At the vdW-DF-C09 level, Ga3Ir2Mg2 (No. 12) (remark: doubtful: it includes the strain energy of another functional's geometry) shows a formation energy from the elements of -0.43 eV per atom. According to DFT (r2SCAN), ZrPt8 (No. 139) has a formation energy from the elements of -0.55 eV per atom.